First-principles data

Calculations on ilmenite-type VCuO₃ (space group #148) with r²SCAN+U yield a share of the heat-carrying phonons' scattering that is by four-phonon collisions at 300 K by the Boltzmann equation in r2SCAN+U of 20.0 % and a rise in the lattice thermal conductivity in r2SCAN+U at 300 K with one isotope of each element of 0.15 %.